Computed values

With DFT (PBEsol), we obtain for the band of the rock of CH3 bonded to Si (mixed with the Si-O stretch of OH bonded to Si; the highest in wavenumber of 3 such; 4 modes per cell) at the reacting site after the step O-H* + SiMe3(NMe2) → O-SiMe3* + HNMe2 on 4H-SiC(0001):OH (1 OH per top Si) (lateral cell size 1.0 nm²) (remark: not checked against measurements; an idealized termination; the product may have lower forms) an absolute IR intensity A per cell (E-field perpendicular to the surface) of 65 km/mol.
Calculations on the band of the rock of CH3 bonded to O (2 modes per cell) at the reacting site after the step O-H* + Hf(MeCp)2Me(OMe) → O-Hf(MeCp)2(OMe)* + CH4 on SiO₂(101) (α-cristobalite, 4.9 single silanols/nm²) (lateral cell size 1.6 nm²) with DFT (PBEsol) (remark: not checked against measurements; the product may have lower forms; rough, from few k-points) yield an absolute IR intensity A per cell (E ∥ surface, both directions summed) of 13 km/mol.
With rev-vdW-DF2, we obtain for the band of the Ge-H stretch of GeH bonded to Ge and two Si (one mode per cell) at the reacting site after the step SiH3CH3(g) → SiH2CH3* + H* (at the two atoms of one dimer (bare Ge and bare Ge)) on otherwise H-covered Si(001)-2×1 (2.4 nm² cell) (remark: not checked against measurements; the product may have lower forms) an absolute IR intensity A per cell (E-field perpendicular to the surface) of 22 km/mol.
Calculations on the band of the symmetric Si-Cl stretch of Cl bonded to Si (mixed with the skeletal bend at Si bonded to C, two Cl and N; one mode per cell) at the reacting site after the step N-H* + Si(nPr)Cl3 → N-Si(nPr)Cl2* + HCl on (0001)-oriented β-Si₃N₄ with 6.0 NH₂ and 6.0 NH surface species per nm² (lateral cell size 1.5 nm²) with r2SCAN+rVV10 (remark: not checked against measurements; the product may have lower forms; less sure, as it couples to atoms that were held) yield an absolute IR intensity A per cell (E-field perpendicular to the surface) of 10 km/mol.
Calculations on the band of the torsion of SH bonded to Zn (mixed with the bend of SH bonded to three Zn; the higher in wavenumber of 2 such; one mode per cell) on ZB ZnS(110) at a coverage of 1 H₂S per top-layer Zn (2/3 as H₂S*, 1/3 as SH* + H*) (lateral cell size 1.2 nm²) with DFT (PBEsol) (remark: not checked against measurements) yield an absolute IR intensity A per cell (E-field perpendicular to the surface) of 0.0 km/mol.
With rev-vdW-DF2, we obtain for the band of the bend of GeH bonded to two Ge (the lower in wavenumber of 2 such; one mode per cell) at the reacting site after the step GeH3* → GeH* + H2(g) (at the two atoms of one dimer (Ge-GeH3 and Ge-H)) on Ge(001)-2×1 with all other surface sites capped by H (lateral cell size 2.6 nm²) (remark: not checked against measurements; the product may have lower forms) an absolute IR intensity A per cell (E-field perpendicular to the surface) of 0.1 km/mol.
With r2SCAN+rVV10, we obtain for the band of the O-H stretch of hydrogen-bonded OH bonded to two Hf (one mode per cell) at the reacting site after the step O-H* + O-HfCl3* → (O)2HfCl2* + HCl (earlier: HfCl4 binds at O-H and loses Cl as HCl) on hydroxylated monoclinic HfO2(-111), with 2.3 terminal OH and 2.3 bridging OH per nm² (1.3 nm² cell) (remark: not checked against measurements; the product may have lower forms) an absolute IR intensity A per cell (E-field perpendicular to the surface) of 27 km/mol.
Calculations on the band of the O-H stretch of hydrogen-bonded OH bonded to Ga (2 modes per cell) on hydroxylated β-Ga₂O₃(010) surface with 5.8 terminal and 5.8 bridging OH groups per nm² (lateral cell size 1.4 nm²) with DFT (PBEsol) (remark: not checked against measurements) yield an absolute IR intensity A per cell (E-field perpendicular to the surface) of 21 km/mol.
Calculations on the band of the symmetric C-H stretch of CH3 bonded to Si (2 modes per cell) at the reacting site after the step O-H* + SiMe2(NMe2)2 → O-SiMe2(NMe2)* + HNMe2 on OH-terminated α-Al₂O₃(0001) with 15.3 bridging OH nm⁻² (lateral cell size 1.4 nm²) with DFT (PBEsol) (remark: not checked against measurements; the product may have lower forms) yield an absolute IR intensity A per cell (E-field perpendicular to the surface) of 0.7 km/mol.
Calculations on the band of the antisymmetric deformation of CH3 bonded to Si (mixed with the antisymmetric deformation of CH3 bonded to Al and Si; 4 modes per cell) at the reacting site after the step SiMe3(NMe2) → SiMe3* + NMe2* on bare AlN(10-10) (0.9 nm² cell) with DFT (PBEsol) (remark: not checked against measurements; the product may have lower forms; rough, from few k-points) yield an absolute IR intensity A per cell (E ∥ surface, both directions summed) of 19 km/mol.